BEEF-vdW gives the (010) surface of Sr4Ca3Au2 [C2/m] (4.1 Å film) (remark: doubtful) a density of states N(E) averaged over approximately E_F ± 0.2 eV of 0.621 states/eV per atom.